Simulation summary

Crystal & Case & Functional & Remark & Result \\
\hline
bare (110) face of tungsten & reaction AlMe2(OiPr) → AlMe(OiPr)* + Me* (AlMe2(OiPr) = isopropoxodimethylaluminium) at a full inhibitor layer of butanethiol (bound by BuSH → C4H9S* + ½ H2; 6.1 per nm²), less one molecule per cell,, 1.48 nm² supercell & optB88-vdW//r²SCAN+rVV10 & not checked against measurements; from a constrained structure, not a true saddle; the inhibitors move aside, over an unknown barrier; the reference layer relaxed to a lower form; the top may be a constrained point on the way into the layer & ΔE‡ relative to the separated reactants 0.03 eV; change in transition-state energy due to the inhibitor (inhibited − uninhibited, most favorable site on each) 2.57 eV \\
hydroxylated monoclinic HfO2(-111) surface with 2.3 terminal and 2.3 bridging OH groups per nm² & reaction O-H* + MoO2Cl2 → O-MoO2Cl* + HCl at a full inhibitor layer of (dimethylamino)trimethylsilane (bound by SiMe3(NMe2) + H* → SiC3H9* + C2H7N; 3.1 per nm²), less one molecule per cell,, 1.31 nm² supercell & ωB97M-V//r²SCAN+rVV10 & not checked against measurements; a lower path may exist; the reference layer relaxed to a lower form; the top may be a constrained point on the way into the layer & ΔE‡ relative to the separated reactants -0.26 eV; change in transition-state energy due to the inhibitor (inhibited − uninhibited, most favorable site on each) 1.47 eV \\
bare Ru(0001) & reaction Ru(acac)3 → Ru(acac)2* + acac* (Ru(acac)3 = tris(acetylacetonato)ruthenium) at a full inhibitor layer of (dimethylamino)trimethylsilane (bound by SiMe3(NMe2) → SiC5H14N* + ½ H2; 1.9 per nm²), 1.57 nm² cell & r²SCAN+rVV10 & not checked against measurements; from a constrained structure, not a true saddle; the inhibitors move aside, over an unknown barrier & ΔE‡ relative to the separated reactants 2.84 eV; barrier height measured from the adsorbed state 3.75 eV; change in transition-state energy due to the inhibitor (inhibited − uninhibited, most favorable site on each) 6.84 eV \\
bare Cu(111) & reaction RuO4 → RuO4* (between the inhibitors) at a full inhibitor layer of thiophene (bound by thiophene → C4H3S* + ½ H2; 4.7 per nm²), 1.48 nm² cell & r²SCAN+rVV10 & not checked against measurements; the inhibitors move aside, over an unknown barrier; the top may be a constrained point on the way into the layer & ΔE‡ relative to the separated reactants -0.61 eV \\
pristine TiN(100) & reaction Ru(cymene)(chd) → Ru(chd)* + cymene* (Ru(cymene)(chd) = (1,3-cyclohexadiene)(p-cymene)ruthenium) at a full inhibitor layer of butanethiol (bound by BuSH → C4H9S* + ½ H2; 5.6 per nm²), less one molecule per cell,, 1.78 nm² supercell & rev-vdW-DF2//r²SCAN+rVV10 & not checked against measurements; a surface atom is drawn up, over an unknown barrier; from a constrained structure, not a true saddle; its electronic state is in doubt; the reference layer relaxed to a lower form & ΔE‡ relative to the separated reactants 6.51 eV; barrier height measured from the adsorbed state 7.12 eV; change in transition-state energy due to the inhibitor (inhibited − uninhibited, most favorable site on each) 6.49 eV \\
a-SiO2 (4.1 OH/nm²) & reaction O-[C3H9Si]* + Cu(dmap)2 → O-Cu(dmap)* + [C3H9Si]dmap (Cu(dmap)2 = bis(1-dimethylamino-2-propoxo)copper) at a full inhibitor layer of (dimethylamino)trimethylsilane (bound by SiMe3(NMe2) + H* → SiC3H9* + C2H7N; 2.8 per nm²), less one molecule per cell,, 1.45 nm² supercell & HSE06-D3(BJ)//r²SCAN+rVV10 & not checked against measurements; an unconfirmed saddle; one patch of a glass that a learned potential made; the slab has a lower form & ΔE‡ relative to the separated reactants 1.05 eV; barrier height measured from the adsorbed state 2.18 eV \\